Calculated properties

| Formula | Symmetry | Theory | Result |
|---|---|---|---|
| O6 Sr1 Te1 Zr1 | P312 | HSE06 | formation energy -2.46 eV atom⁻¹ |
| Ca1 Mg1 | Pm-3m | HSE06 | bulk modulus B 26 GPa |